Calculated properties

1. CsPm3F10 in No. 225: hybrid DFT (HSE06) (remark: 4f levels left out) computed E_g (direct) 9.13 eV
2. Mg3HgO4 in Cmmm: hybrid DFT (HSE06) computed E_g (direct) 2.57 eV, computed E_g^SOC 2.09 eV, computed minimum vertical band gap in the presence of SOC 2.52 eV
3. Cu2HgIn2S5 in Cm: hybrid DFT (HSE06) computed E_g (direct) 0.75 eV, computed E_g^SOC 0.74 eV, computed minimum vertical band gap in the presence of SOC 0.74 eV
4. Pb3In2Cl8 in No. 12: hybrid DFT (HSE06) computed E_g (direct) 2.85 eV, computed E_g^SOC 2.46 eV, computed minimum vertical band gap in the presence of SOC 2.46 eV
5. TlV5Se8 in No. 8: hybrid DFT (HSE06) computed E_g (direct) 0.90 eV, computed E_g^SOC 0.82 eV
6. C9H9Cl3 in No. 2: hybrid DFT (HSE06) computed E_g (direct) 4.99 eV, computed E_g^SOC 4.94 eV
7. BaLaF5 in C2/c: DFT (r2SCAN) computed E_g (direct) 7.51 eV
8. K2PbBeBr6 in No. 146: hybrid DFT (HSE06) computed E_g (direct) 4.74 eV, computed E_g^SOC 4.18 eV, computed minimum vertical band gap in the presence of SOC 4.30 eV
9. NaCo(CO3)(SO4) in No. 1: hybrid DFT (HSE06) computed E_g (direct) 2.04 eV
10. pentaerythritol (C5H12O4): hybrid DFT (HSE06) computed E_g (direct) 7.00 eV, computed E_g^SOC 6.93 eV
11. AgTeF5 in No. 62: hybrid DFT (HSE06) computed E_g (direct) 5.34 eV, computed E_g^SOC 5.16 eV, computed minimum vertical band gap in the presence of SOC 5.17 eV
12. C3H6N6O in No. 14: r²SCAN+rVV10 computed E_g (direct) 3.00 eV